First-principles data

Calculations on monoclinic KCs5H6 (C2/m, No. 12) with r²SCAN+rVV10 yield a distance to the next valence band of 0.20 eV. Calculations on monoclinic C12H10Li2O6 (C2/c, No. 15) with r²SCAN+rVV10 yield a distance to the next valence band of 0.28 eV. Calculations on trigonal AcCs3Sb2O6 (P-3m1, No. 164) with r²SCAN+rVV10 yield a distance to the next valence band of 0.26 eV. Calculations on trigonal PbLiKF6 (P-31c, No. 163) with r²SCAN yield a distance to the next valence band of 0.00 eV.